First-principles data

Compound  Case  Theory  Remark  Result
antipolar orthorhombic HfO2 (space group Pbca) in which yttrium and titanium substitute for 6.25% and 3.12% of the cations, respectively, and 1.56% of the oxygen sites are left empty to compensate  relaxed lattice parameters and positions (zero stress), one Hf29Y2TiO63 SQS, no configurational averaging  r²SCAN+rVV10  -  ECN(Y) 6.8; mean bond length at Y sites 2.265 Å; ECN(Hf) 6.7; mean bond length at Hf sites 2.128 Å; ECN(Ti) 5.6; mean bond length at Ti sites 1.966 Å
Y,Mo co-doped antipolar orthorhombic Pbca ZrO2 with 12.5% Y and 6.25% Mo on the cation sites  relaxed lattice parameters and positions (zero stress), one Zr26Y4Mo2O64 SQS, no configurational averaging  r²SCAN+rVV10  -  ECN(Y) 6.8; mean bond length at Y sites 2.270 Å; ECN(Zr) 6.7; mean bond length at Zr sites 2.147 Å; ECN(Mo) 5.7; mean bond length at Mo sites 1.939 Å
tetragonal ZrO2 in P42/nmc with Y at 6.25% and Ti at 3.12% of the cation sites and O vacancies at 1.56% of the O sites for charge neutrality  relaxed lattice parameters and positions (zero stress), one Zr29Y2TiO63 SQS, no configurational averaging  r²SCAN+rVV10  -  ECN(Y) 7.8; mean bond length at Y sites 2.318 Å; ECN(Zr) 6.7; mean bond length at Zr sites 2.156 Å; ECN(Ti) 4.2; mean bond length at Ti sites 1.883 Å
polar o-Hf0.5Zr0.5O2 with 6.25% of the cations replaced by Y and 1.56% of the O sites left vacant as compensation  (111) growth plane, +2% biaxial strain, disorder represented by a single quasi-random Hf15Zr15Y2O63 supercell  r²SCAN+rVV10  -  ECN(Y) 6.4; mean bond length at Y sites 2.274 Å; ECN(Hf) 6.6; mean bond length at Hf sites 2.141 Å; ECN(Zr) 6.5; mean bond length at Zr sites 2.149 Å
tetragonal Hf0.5Zr0.5O2 in P42/nmc with Y at 3.12% and Gd at 3.12% of the cation sites and O vacancies at 1.56% of the O sites for charge neutrality  relaxed lattice parameters and positions (zero stress), one Hf15Zr15YGdO63 SQS, no configurational averaging  r²SCAN+rVV10  -  ECN(Y) 7.6; mean bond length at Y sites 2.308 Å; ECN(Hf) 6.6; mean bond length at Hf sites 2.137 Å; ECN(Zr) 6.9; mean bond length at Zr sites 2.162 Å
tetragonal HfO2 in P42/nmc with Y at 12.5% and Ce at 6.25% of the cation sites and O vacancies at 3.12% of the O sites for charge neutrality  relaxed lattice parameters and positions (zero stress), one Hf26Y4Ce2O62 SQS, no configurational averaging  r²SCAN+rVV10  the tetragonal cell is distorted, and is tetragonal only on average  ECN(Y) 7.3; mean bond length at Y sites 2.308 Å; ECN(Hf) 6.6; mean bond length at Hf sites 2.135 Å; ECN(Ce) 7.7; mean bond length at Ce sites 2.319 Å
tetragonal polymorph of HfO2 (P42/nmc) with 12.5% of its cation sites taken by Y and 12.5% by Ta  relaxed lattice parameters and positions (zero stress), one Hf24Y4Ta4O64 SQS, no configurational averaging  r²SCAN+rVV10  the tetragonal cell is distorted, and is tetragonal only on average  ECN(Y) 7.8; mean bond length at Y sites 2.313 Å; ECN(Hf) 6.8; mean bond length at Hf sites 2.142 Å; ECN(Ta) 5.0; mean bond length at Ta sites 1.957 Å
non-polar orthorhombic (Pbcn) Hf0.5Zr0.5O2 with Y on 3.12% of the cation sites and Ta on 3.12% of the cation sites  stress-free, one quasi-random Hf15Zr15YTaO64 cell  r²SCAN+rVV10  -  ECN(Y) 5.9; mean bond length at Y sites 2.230 Å; ECN(Hf) 5.8; mean bond length at Hf sites 2.080 Å; ECN(Zr) 5.8; mean bond length at Zr sites 2.095 Å
anatase-type TiO2 with Ti-site co-doping by 2 Y and 1 W per 8 formula units  energetically preferred among sampled configurations, mechanically free, P1 structure  r²SCAN+rVV10  not checked against measurements; the anatase cell is partly reconstructed  effective co-ordination number of yttrium 6.6; greatest distance of any Y atom from its ideal site 0.76 Å; average distance from W to its bonded neighbors 1.850 Å; shortest W bond length 1.811 Å; effective co-ordination number of tungsten 4.9; greatest distance of any W atom from its ideal site 0.80 Å
Y,Nb co-doped antipolar orthorhombic Pbca Hf0.5Zr0.5O2 with 12.5% Y and 12.5% Nb on the cation sites  relaxed lattice parameters and positions (zero stress), one Hf12Zr12Y4Nb4O64 SQS, no configurational averaging  r²SCAN+rVV10  -  ECN(Y) 6.8; mean bond length at Y sites 2.257 Å; ECN(Hf) 6.8; mean bond length at Hf sites 2.137 Å; ECN(Zr) 6.8; mean bond length at Zr sites 2.148 Å
polar orthorhombic HfO2 (space group Pca2_1) with compensating V_O on 1.56% of O sites and Y on 6.25% of cation sites, the dopants filling adjacent cation planes normal to the b axis in turn  Hf30Y2O63 supercell, zero stress  r²SCAN+rVV10  -  ECN(Y) 6.4; mean bond length at Y sites 2.257 Å; ECN(Hf) 6.7; mean bond length at Hf sites 2.129 Å; ECN(O) 3.4; mean bond length at O sites 2.132 Å
antipolar Pbca ZrO2 co-doped with 6.25% Y on the cation sublattice and 3.12% F on the anion sublattice  relaxed lattice parameters and positions (zero stress), one Zr30Y2O62F2 SQS, no configurational averaging  r²SCAN+rVV10  -  ECN(Y) 7.0; mean bond length at Y sites 2.253 Å; ECN(Zr) 6.8; mean bond length at Zr sites 2.150 Å; ECN(O) 3.4; mean bond length at O sites 2.151 Å
polar o-Hf0.5Zr0.5O2 with 12.5% of the cations replaced by Y and 3.12% of the O sites left vacant as compensation  (111) growth plane, -2% biaxial strain, disorder represented by a single quasi-random Hf14Zr14Y4O62 supercell  r²SCAN+rVV10  -  ECN(Y) 6.9; mean bond length at Y sites 2.279 Å; ECN(Hf) 6.5; mean bond length at Hf sites 2.112 Å; ECN(Zr) 6.6; mean bond length at Zr sites 2.134 Å
antipolar orthorhombic (Pbca) ZrO2 with Y on 12.5% of the cation sites and compensating vacancies on 3.12% of the O sites, with the dopants clustered on neighbouring sites  Zr28Y4O62 supercell, zero stress  r²SCAN+rVV10  -  ECN(Y) 6.4; mean bond length at Y sites 2.271 Å; ECN(Zr) 6.6; mean bond length at Zr sites 2.141 Å; ECN(O) 3.4; mean bond length at O sites 2.152 Å
antipolar orthorhombic ZrO2 (space group Pbca) in which yttrium and silicon substitute for 12.5% and 6.25% of the cations, respectively, and 3.12% of the oxygen sites are left empty to compensate  relaxed lattice parameters and positions (zero stress), one Zr26Y4Si2O62 SQS, no configurational averaging  r²SCAN+rVV10  -  ECN(Y) 6.9; mean bond length at Y sites 2.306 Å; ECN(Zr) 6.4; mean bond length at Zr sites 2.134 Å; ECN(Si) 4.4; mean bond length at Si sites 1.695 Å
monoclinic Hf0.5Zr0.5O2 of space group P21/c doped with Y (6.25% of cation sites) and Ti (3.12% of cation sites), compensated by vacancies on 1.56% of O sites  relaxed lattice parameters and positions (zero stress), one Zr15Hf14Y2TiO63 SQS, no configurational averaging  r²SCAN+rVV10  -  ECN(Y) 6.7; mean bond length at Y sites 2.258 Å; ECN(Hf) 6.6; mean bond length at Hf sites 2.125 Å; ECN(Zr) 6.6; mean bond length at Zr sites 2.139 Å
monoclinic (P21/c) HfO2 with Y on 6.25% of the cation sites, Gd on 6.25% of the cation sites and compensating vacancies on 3.12% of the O sites  stress-free, one quasi-random Hf28Y2Gd2O62 cell  r²SCAN+rVV10  -  ECN(Y) 6.7; mean bond length at Y sites 2.274 Å; ECN(Hf) 6.5; mean bond length at Hf sites 2.120 Å; ECN(Gd) 6.5; mean bond length at Gd sites 2.307 Å
monoclinic P21/c phase of Hf0.5Zr0.5O2 with 6.25 cat.% Y, a compensating O-vacancy site fraction of 1.56% and an uncompensated one of 3.12%  relaxed lattice parameters and positions (zero stress), one Hf15Zr15Y2O61 SQS, no configurational averaging  r²SCAN+rVV10  an electronic state is unsure  ECN(Y) 6.7; mean bond length at Y sites 2.266 Å; ECN(Hf) 6.3; mean bond length at Hf sites 2.118 Å; ECN(Zr) 6.4; mean bond length at Zr sites 2.137 Å
polar orthorhombic (Pca21) Hf0.5Zr0.5O2 with Y on 6.25% of the cation sites and F on 3.12% of the anion sites  stress-free, one quasi-random Hf15Zr15Y2O62F2 cell  r²SCAN+rVV10  -  ECN(Y) 6.9; mean bond length at Y sites 2.251 Å; ECN(Hf) 6.8; mean bond length at Hf sites 2.134 Å; ECN(Zr) 6.7; mean bond length at Zr sites 2.145 Å
Y,Ta co-doped antipolar orthorhombic Pbca HfO2 with 3.12% Y and 3.12% Ta on the cation sites  relaxed lattice parameters and positions (zero stress), one Hf30YTaO64 SQS, no configurational averaging  r²SCAN+rVV10  -  ECN(Y) 6.9; mean bond length at Y sites 2.259 Å; ECN(Hf) 6.8; mean bond length at Hf sites 2.134 Å; ECN(Ta) 6.7; mean bond length at Ta sites 2.050 Å
tetragonal (P42/nmc) HfO2 with Y on 6.25% of the cation sites, compensating vacancies on 1.56% of the O sites and uncompensated vacancies on 1.56% of the O sites  stress-free, one quasi-random Hf30Y2O62 cell  r²SCAN+rVV10  the tetragonal cell is distorted, and is tetragonal only on average; the atoms moved further after the cell was relaxed, which leaves some stress  ECN(Y) 7.6; mean bond length at Y sites 2.314 Å; ECN(Hf) 6.5; mean bond length at Hf sites 2.129 Å; ECN(O) 3.4; mean bond length at O sites 2.138 Å
polar orthorhombic (Pca21) ZrO2 with Y on 3.12% of the cation sites, Ga on 3.12% of the cation sites and compensating vacancies on 1.56% of the O sites  stress-free, one quasi-random Zr30YGaO63 cell  r²SCAN+rVV10  -  ECN(Y) 6.8; mean bond length at Y sites 2.266 Å; ECN(Zr) 6.6; mean bond length at Zr sites 2.143 Å; ECN(Ga) 4.4; mean bond length at Ga sites 1.936 Å
tetragonal polymorph of ZrO2 (P42/nmc) with 3.12% of its cation sites taken by Y and 3.12% by Nb  relaxed lattice parameters and positions (zero stress), one Zr30YNbO64 SQS, no configurational averaging  r²SCAN+rVV10  -  ECN(Y) 7.7; mean bond length at Y sites 2.298 Å; ECN(Zr) 6.7; mean bond length at Zr sites 2.155 Å; ECN(Nb) 4.2; mean bond length at Nb sites 1.919 Å
anatase-type TiO2 doped with 1 Ti-site Y and 1 O-site F per 16 formula units  Pm-symmetry configuration, lowest in energy of those found, stress σ = 0  r²SCAN+rVV10  not checked against measurements  effective co-ordination number of yttrium 5.8; greatest distance of any Y atom from its ideal site 0.01 Å; greatest distance of any O atom from its ideal site 0.38 Å; greatest distance of any F atom from its ideal site 0.62 Å